{"formula": "C10H16ClCuN4S2", "sg": "No. 15", "xc": "r2SCAN+rVV10", "unsigned quadrupole coupling constant (QCC) of S [MHz]": 36.7, "highest NQR transition frequency for S [MHz]": 19.0, "electric field gradient (EFG) Vzz at chlorine nuclei [×10²¹ V/m²]": 8.09, "asymmetry parameter η of the Cl EFG tensor": 0.22, "unsigned quadrupole coupling constant (QCC) of Cl [MHz]": 16.0, "highest NQR transition frequency for Cl [MHz]": 8.06}
{"formula": "K8Li3Cr4O16", "sg": "P1", "xc": "r2SCAN+U", "mean Bader effective charge QB of K [e]": 0.86, "mean Bader effective charge QB of Li [e]": 0.89, "mean Bader effective charge QB of Cr [e]": 2.08, "mean Bader effective charge QB of O [e]": -1.12}